DFT results

formula & space group & case & lab value & theory & remark & result \\
\hline
Ni3Pt & R-3m & (10-10) face, film 4.5 angstroms in thickness & - & PBEsol+DMFT & - & largest local d moment surviving at long times in the paramagnet 0.823 Bohr magnetons; highest instantaneous on-site magnetic moment of the d electrons 1.060 Bohr magnetons; effective mass enhancement 3.657 \\
PSiTe2Y4 & P2/m & In substitutional on Si (In_{Si}), site fraction 1/4 & - & r2SCAN & - & density of states within about 0.4 eV of the Fermi energy 0.284 states/eV per atom \\
ThSi2-type yttrium disilicide & I41/amd & - & - & LDA & - & density of states within about 0.2 eV of the Fermi energy 0.437 states/eV per atom \\
MnFe2Si & Fm-3m & - & - & mBEEF & - & density of states within about 0.4 eV of the Fermi energy 0.718 states/eV per atom; near-EF spin polarization 98.67 %; largest on-site spin moment 2.934 Bohr magnetons \\
SmPdP & P63/mmc & - & - & PBEsol & - & density of states within about 0.2 eV of the Fermi energy 2.845 states/eV per atom; near-EF spin polarization 92.86 %; largest on-site spin moment 5.467 Bohr magnetons \\
Co3NRh & Pm-3m & C substitutional on N (C_{N}), site fraction 1/8 & - & PBEsol & doubtful & total spin moment ms of the cell 45.74 Bohr magnetons \\
CrIr3 & P63/mmc & (0001) surface, 6.4 Å film & - & vdW-DF-C09 & doubtful & magnetic moment 0.07 μ_B/atom \\
Ru3Ta & - & film with its surfaces parallel to the (0001) planes, ≈9 Å thick, Ru → Co substitution at the outermost Ru sites & - & r2SCAN & - & magnetic moment 0.59 μ_B/atom \\
Al4InP5 & I-4 & (100) face, film 8.8 angstroms in thickness & - & rMS-RPBEl & - & computed lowest direct band-gap energy E_dir 0.731 eV \\
NbTa6 & - & film with its surfaces parallel to the (100) planes, slab thickness ca. 10 Å, Miller indices {210} in the underlying cubic lattice, Hf substitution at the outermost Ta positions & - & HSE06 & - & vacuum work function 3.70 eV \\
AgCo2F8Ni & - & film with its surfaces parallel to the (010) planes, ≈10-Å-thick layer with the outermost F substituted by Br, indices in the ordered crystal's lattice basis & - & PBEsol & - & vacuum work function 5.73 eV \\
Ni8Cu & I4/mmm & neutral Cu-on-Ni antisite (next to 1 Cu and 11 Ni), 27-atom cell & - & r2SCAN & - & mean radial displacement of the defect's first coordination shell (positive outward) 0.011 angstrom; largest atomic shift in the host crystal 0.019 angstrom \\
Pd4ScSn2Y & R-3m & (11-20) face, film 11.6 angstroms in thickness & - & PET-OMAD-S (machine-learned potential) & - & surface energy σ 1.08 J/m² \\
Nb2PtTe6 & C2/m & atomically thin sheet, 2 layers thick & - & BEEF-vdW & - & vacuum work function 4.86 eV \\
Au14InPd & Amm2 & neutral interstitial H (H_{i}), 32-atom supercell, elemental reference states & - & LDA & doubtful: it includes the strain energy of another functional's geometry & defect formation energy -0.02 eV \\
GaO3Sc & R3 & neutral interstitial Ga (Ga_{i}), 40-atom supercell, elemental reference states & - & HSE06 & doubtful: it includes the strain energy of another functional's geometry & defect formation energy 3.82 eV \\
Ag2K2S4Ti & C222 & Ga substitutional on Ti (Ga_{Ti}), site fraction 1/4 & - & HSE06 & - & computed largest energy gap near the Fermi level 2.586 eV; computed energy of the lowest unoccupied state relative to the highest occupied state 0.000 eV \\
TaGe2 & P6222 & (11-20) surface, 6.6 Å film & - & PBEsol & - & density of states within about 0.2 eV of the Fermi energy 0.501 states/eV per atom \\
Au4HfMn & P4/mmm & (110) face, film 9.8 angstroms in thickness & - & r2SCAN & doubtful: it includes the strain energy of another functional's geometry & surface energy σ 1.15 J/m² \\
rhodium(III) oxide & Pbcn & Se substitutional on O (Se_{O}) (site 1 of 2), site fraction 1/24 & - & PBEsol & doubtful: it includes the strain energy of another functional's geometry & substitution energy E_sub 3.57 eV \\
Ta5Nb4Pt & - & (110) film, about 9 Å thick ({110} on the underlying cubic axes), with V for the outermost Nb & - & HSE06 & - & vacuum work function 4.57 eV \\
In3RuY2 & P63/mmc & neutral antisite In on the Ru sublattice (In_{Ru}), supercell of 36 atoms & - & r2SCAN & - & mean radial displacement of the defect's first coordination shell (positive outward) 0.137 angstrom; largest atomic shift in the host crystal 0.141 angstrom \\
ScSe2 & C2/m & (001) surface, 5.2 Å film & - & HISS & - & computed energy band gap 2.48 eV \\
Cu2HfSe3 & P21/m & - & - & r2SCAN & - & D_calc 7.053 g/cm3; average distance from each atom to its closest neighbor 2.428 angstrom; lattice parameter along the a axis 6.380 angstrom; unit-cell parameter b 3.808 angstrom; unit-cell parameter c 10.52 angstrom; lattice parameter β (conventional cell) 92.36 ° \\
Ti4Co7Ge6 & Im-3m & Si substituting for Ge, 1 in 12 & - & PBEsol & - & substitution energy E_sub -0.66 eV \\
TaNi2Te3 & - & sheet & - & PBEsol & - & density of states within about 0.4 eV of the Fermi energy 0.540 states/eV per atom \\
BaCrCuS3 & P21/m & - & - & PBEsol+DMFT & - & largest local d moment surviving at long times in the paramagnet 3.121 Bohr magnetons; highest instantaneous on-site magnetic moment of the d electrons 3.320 Bohr magnetons \\
ε-titanium monoxide & - & Ta substitutional on Ti (Ta_{Ti}) (6-fold site), site fraction 1/18 & - & PBEsol & - & substitution energy E_sub 2.45 eV \\
MgNi5 & Cmmm & - & - & r2SCAN & - & computed energy band gap 0.00 eV \\
tetrataenite (FeNi) & - & - & Fe0.5Ni0.5 (alloy, Fm-3m): ordered moment 2.54 μB (single crystal, for Fe, 300 K, disordered, neutron scattering) & mBEEF & - & density of states within about 0.4 eV of the Fermi energy 0.592 states/eV per atom; near-EF spin polarization -55.65 %; largest on-site spin moment 2.833 Bohr magnetons \\
CoNi3Pd3 & R3m & (11-20) face, film 3.9 angstroms in thickness & - & r2SCAN & - & surface energy σ 1.92 J/m² \\
Cs2Rh2NiS4 & Fmmm & - & - & MACE-MPA-0 (machine-learned potential) & doubtful: it relaxed to a cell whose proportions differ from the given one's by over 8%; without LO-TO splitting & ω_max(Γ) 355 cm^-1 \\